DFT results

| formula | system | method | total energy per atom referenced to zero strain [meV/atom] | uniaxial stress (+ tensile, − compressive) [GPa] |
|---|---|---|---|---|
| β-quartz silica | +1.5% [11̄00] uniaxial strain, lateral dimensions fixed | PBEsol | 1.705 | 2.963 |